DFT results

At the DFT-HSE06 level, the oxygen-arsenic pair (O_C–As_Si) in 4H-SiC (P63mc) (4H polytype, charge +2, spin 1/2, on the hexagonal site of C and the quasi-cubic site of Si, about Cs symmetry, nucleus: C with 3 Si at 1.89 to 1.90 Å and 1 As at 1.90 Å, 1.9 Å from the atom with the most spin) shows a smallest-magnitude principal value of the ¹³C hyperfine tensor of 0.56 MHz, an intermediate-magnitude principal value of the ¹³C hyperfine tensor of 1.03 MHz, an A(¹³C) principal value (largest in magnitude) of 26.8 MHz and a core contribution to A_iso(¹³C) of -8.31 MHz.
According to DFT-HSE06, a monovacancy (V_C) in cubic diamond (C) (charge -2, spin 1, about C3v symmetry, nucleus: C with 4 C at 1.53 to 1.55 Å, 2.44 Å from the atom with the most spin, mean of 3 alike) has a smallest-magnitude principal value of the ¹³C hyperfine tensor of 12.2 MHz, an intermediate-magnitude principal value of the ¹³C hyperfine tensor of 12.3 MHz, an A(¹³C) principal value (largest in magnitude) of 17.6 MHz and a core contribution to A_iso(¹³C) of -1.59 MHz.